Computed values

fcc Cu symmetric tilt Σ5 (210)/[001] GB with Hf solute, lowest-energy site, one solute atom per 0.86 nm² / DFT-r2SCAN / solute-to-nearest-Cu distance for the Hf solute: 2.58 Å / q_Bader of the Hf solute: 1.68 e / Voronoi polyhedral volume of the Hf solute atom: 14.7 Å3